Computed values

When tetragonal RbNaBa₂P₂ (P4̄m2) is calculated with PET-OMat-S (machine-learned potential), the lowest optical phonon at the zone centre (negative if imaginary) is 42.35 cm⁻¹.
When tetragonal K₂CdSiTe₄ (I4̄2m) is calculated with PET-MAD-S 1.6 (machine-learned potential), the lowest optical phonon at the zone centre (negative if imaginary) is 44.66 cm⁻¹.
When tetragonal Ni₃Co₄Ga (P4/mmm) is calculated with MACE-MPA-0 (machine-learned potential), the lowest optical phonon at the zone centre (negative if imaginary) is 124.3 cm⁻¹.
When rhombohedral Ga₃AlN₃P (R3m) is calculated with PBEsol, the lowest optical phonon at the zone centre (negative if imaginary) is 150.6 cm⁻¹.
When Ba2YNbO6 (Fm-3m) (+2.4% biaxial strain in the (001) plane, other dimensions held) is calculated with r2SCAN, the lowest optical phonon at the zone centre (negative if imaginary) is -66.07 cm⁻¹.
We ran PET-OMat-S (machine-learned potential) on hexagonal Hf₃PdCoPtAl₃ (P6̄) and found that its lowest optical phonon at the zone centre (negative if imaginary) is 91.83 cm⁻¹.
We ran PBEsol on β-BaCu₂S₂ and found that its lowest optical phonon at the zone centre (negative if imaginary) is 75.41 cm⁻¹.
When rhombohedral LuAlB₂O₆ (R3̄) is calculated with MACE-MPA-0 (machine-learned potential), the lowest optical phonon at the zone centre (negative if imaginary) is 136.8 cm⁻¹.